Calculated properties

crystal, symmetry, case, method, remark, result
breakdown of CH3N(C)CH(O)CHN(C)CH3 already adsorbed on cobalt (0001) into CH3N(C)CHCHO* and CH3NC*, -, -, harmonic transition-state theory on RPBE//rev-vdW-DF2, -, "log10 of the forward rate constant in s⁻¹ (200 °C) 13.0; log10 of the forward rate constant in s⁻¹ (300 °C) 13.1; log10 of the forward rate constant in s⁻¹ (400 °C) 13.1; log10 of the backward rate constant in s⁻¹ (300 °C, per site at unit coverages) 1.6"
"Pd adatom on a free-standing 1H-MoS2 monolayer with a single top-side S vacancy, biaxially stretched by 6%", -, saddle-point geometry for through-sheet diffusion, r2SCAN+rVV10, -, height above the sheet's mid-plane 0.55 Å; Bader charge of Pd -0.01 e; Hirshfeld moment of Pd 0.01 μB; net spin moment 0.0 μB; shortest Pd-S distance 2.25 Å; shortest Pd-Mo distance 2.60 Å
HCHO* dissociation to CH2* + O* on (CH3)3CN/Mo(110) with 2.9 (CH3)3CN species/nm², -, simulation cell of 1.75 nm² in the surface plane, harmonic transition-state theory on r2SCAN+rVV10//rev-vdW-DF2, the same calculation in rev-vdW-DF2 missed its lab check on clean surfaces' barriers, "log10 of the forward rate constant in s⁻¹ (200 °C) 8.6; log10 of the forward rate constant in s⁻¹ (300 °C) 9.5; log10 of the forward rate constant in s⁻¹ (400 °C) 10.0; log10 of the backward rate constant in s⁻¹ (300 °C, per site at unit coverages) -8.0"
reaction of BBr2F with HF to form BBrF2 and HBr in the gas phase, -, -, PBE0-D3(BJ)//ωB97X-D3(BJ), -, reaction enthalpy at 298 K -71.5 kJ/mol
"SrO-terminated (001) surface of tetragonal SrTiO3, bare before adsorbing 2.5 HBr per nm²", -, "reaction HBr(g) → HBr(surface, split or whole), lateral cell area of 1.21 nm²", rev-vdW-DF2//r2SCAN+rVV10, not checked against measurements, mean reaction energy (from zero up to this coverage) -2.34 eV; mean reaction energy (from 0.8 per nm² up to this coverage) -2.20 eV
3C-SiC, -, "Mg-for-Si substitution (Mg_Si), 3C polytype, charge +1, spin 3/2, about Td symmetry, nucleus: Mg with 4 C at 2.13 Å, part of the defect, 2.13 Å from the atom with the most spin", r2SCAN on HSE06 geometries, the isotropic part lacks core polarization, isotropic ²⁵Mg hyperfine coupling a 6.67 MHz; axial ²⁵Mg hyperfine coupling b (A∥ = a + 2b) 0.00 MHz
Al8SbAs7, F-43m, "W on Al's site, an ordered alloy, on the 16e site with 3 As + 1 Sb neighbours at a mean 2.49 Å", r2SCAN with HSE06 band edges, "spin-orbit coupling matters here, and is left out; less sure for a partly filled d or f shell", transition level above valence band (+1/0) 1.30 eV; transition level below conduction band (+1/0) 0.35 eV
clean Au(111), -, "ordered monolayer of the carboxylic acid C12H22O2 (R-COOH → RCOO* + ½ H2, R = undec-10-enyl), grafting density 3.92 molecules/nm², 2 per simulation cell", rev-vdW-DF2, without the herringbone reconstruction, number of gauche bonds in the tails 0 per cell; mean number of bonds to the surface 2 per molecule; mean bond length from the molecule's O to the surface's Au 2.24 Å